DFT results

crystal; space group; functional; remark; highest phonon wavenumber at q = 0 (without LO–TO splitting) [cm-1]
Cs2ScCl5; P4/mmm; PET-OMat-S (machine-learned potential); without LO-TO splitting; 298